Simulation summary

crystal	space group	case	method	remark	result
hydroxylated α-cristobalite SiO$_{2}$(101) (single silanols, 4.9 OH/nm²)	-	N atom (in C16H36MgN4; bonded to 2 C and Mg; one of 2 alike) of reacted bis(N,N'-diisopropylacetamidinato)magnesium (turned into C16H36MgN4 (with H2 from the slab, on O)), coverage 0.61 per nm²	r²SCAN ΔSCF on r²SCAN+rVV10 geometries	not checked against measurements; other products may be lower	core-level N 1s binding-energy shift (relative to N bonded to 2 C and Mg in gaseous Mg(iPr-amd)2) 1.50 eV; initial-state part of the N 1s shift (relative to N bonded to 2 C and Mg in gaseous Mg(iPr-amd)2) 2.06 eV; final-state (screening) part of the N 1s shift (relative to N bonded to 2 C and Mg in gaseous Mg(iPr-amd)2) -0.56 eV
β-silicon nitride	-	Re incorporated on the Si sublattice, charge -1, atom: N with 2 Si at 1.66 to 1.67 Å and 1 Re at 1.99 Å, 2.0 Å from the defect	HSE06 ΔSCF on r²SCAN geometries	such values missed their lab check	N 1s BE shift referenced to the same crystallographic site in the pristine host -1.61 eV; N 1s XPS chemical shift vs. the mean of all nitrogen sites in the defect-free crystal -1.51 eV
hydroxylated ($\bar{1}$11) face of monoclinic-phase HfO$_{2}$ bearing 2.3 terminal and 2.3 bridging OH groups per square nanometer	-	N atom (in C9H17HfN2O3; bonded to 2 C and Hf, and to Hf of the surface; one of 2 alike) of the adsorbed product of the step O-Hf(C5H5)(NMe2)2* + O3 → O-Hf(C5H5)(NMe2)(NMeCH2-OOOH)* (earlier: HfCp(NMe2)3 binds at O-H and loses NMe2 as HNMe2), coverage 0.76 per nm²	HSE06 ΔSCF on r²SCAN+rVV10 geometries	not checked against measurements; the product may have lower forms	N 1s binding energy shift vs. N bound to 2 C and Hf in HfCp(NMe2)3 vapor 0.29 eV
bare TiSi$_{2}$ (001) substrate (C54 phase)	-	N atom (bonded to 2 C and Si) of intact adsorbed SiMe2(NMe2)2, coverage 0.64 per nm²	RPBE ΔSCF on r²SCAN+rVV10 geometries	not checked against measurements; the thin slab distorts; the surface is metastable, as it has a lower form; the hole is probably overscreened in this small cell	vacuum-referenced N 1s binding-energy shift (work function of the adsorbate-free surface added) vs. gas-phase SiMe2(NMe2)2 (N bonded to 2 C and Si) -0.42 eV
MIM structure with a monoclinic HfO$_{2}$(010) dielectric, TiN(001) electrodes and 3.7 × 10¹⁴ cm⁻² of excess O	-	N atom (bonded to 6 Ti at 2.10 to 2.14 Å; 3.0 Å from the defect's centre; 2.1 Å into the electrode from the electrode's outer plane) at O on N's site (4.2 Å into the electrode from the electrode's outer plane) in a stack	LAK ΔSCF on r²SCAN geometries	atoms' shifts narrowly missed their lab check; one small model of the interface	N 1s BE shift vs. the same atom without the defect 0.10 eV
bare Mo(110) slab	-	N atom (bonded to 2 C and Hf) of intact adsorbed Hf(NMe2)4, coverage 0.89 per nm²	PBEsol ΔSCF on r²SCAN+rVV10 geometries	not checked against measurements; the hole is probably overscreened in this small cell; a charge-transfer final state, so the main line may lie higher	N 1s core-level shift relative to N bonded to 2 C and Hf in gas-phase Hf(NMe2)4 (adsorbate-free surface's work function added) 0.04 eV
wurtzite aluminum nitride	P6$_{3}$mc, hexagonal	interstitial Al, charge -1, atom: N with 4 Al at 1.82 to 1.87 Å, 3.4 Å from the defect	PBEsol ΔSCF on r²SCAN geometries	such values missed their lab check	ΔE$_{B}$(N 1s) relative to the perfect crystal -0.97 eV
wurtzite gallium nitride	P6$_{3}$mc, hexagonal	S incorporated on the N sublattice, charge +1, atom: N with 4 Ga at 1.91 to 1.96 Å, 3.3 Å from the defect	HSE06 ΔSCF on r²SCAN geometries	such values missed their lab check	ΔE$_{B}$(N 1s) relative to the perfect crystal 0.48 eV
cubic boron nitride (BN)	F$\bar{4}$3m, cubic	H-Si pair (H$_\text{i}$–Si$_\text{B}$), charge 0, atom: N with 3 B at 1.52 to 1.60 Å and 1 Si at 1.71 Å, 1.7 Å from the defect	r²SCAN ΔSCF	such values missed their lab check	ΔE$_{B}$(N 1s) relative to the perfect crystal -0.24 eV; initial-state contribution to the N 1s core-level shift relative to the perfect crystal -0.22 eV; final-state contribution to the N 1s core-level shift relative to the perfect crystal -0.02 eV
amorphous Al$_{2}$O$_{3}$ surface at a coverage of 7.2 OH per nm²	-	N atom (bonded to 2 C and Si, and to Al of the surface) of intact adsorbed SiMe3(NMe2), coverage 0.90 per nm²	r²SCAN ΔSCF on r²SCAN+rVV10 geometries	not checked against measurements; one small patch, and a learned potential made the glass; the surface is metastable, as it has a lower form	N 1s core-level shift relative to N bonded to 2 C and one Si in gas-phase SiMe3(NMe2) 1.17 eV; ΔBE_initial(N 1s) vs. N bonded to 2 C and Si in SiMe3(NMe2)(g) 2.26 eV; electronic relaxation component of the N 1s core-electron binding energy (CEBE) shift from N coordinated by 2 C and one Si in gas-phase N,N-dimethyltrimethylsilylamine -1.09 eV
bare (100)-oriented silicon surface with asymmetric dimers in a primitive (2×2) pattern	-	N atom (bonded to H and 2 Si, and to Si of the surface) of intact adsorbed SiMe3(NHSiMe3), coverage 0.85 per nm²	HSE06 ΔSCF on r²SCAN+rVV10 geometries	not checked against measurements; at best metastable, as a reacted form is lower	core-level N 1s binding-energy shift (relative to N bonded to H and 2 Si in gaseous SiMe3(NHSiMe3)) 1.46 eV
bare amorphous InGaZnO4	-	N atom (bonded to N, and to Zn of the surface) of intact adsorbed N2O, coverage 0.86 per nm²	HSE06 ΔSCF on r²SCAN+rVV10 geometries	not checked against measurements; one small patch, and a learned potential made the glass; less sure, as electrons probably drifted into a level that the hole pulls down	N 1s core-level shift (CLS) from N bonded to N in the free N$_{2}$O molecule -0.20 eV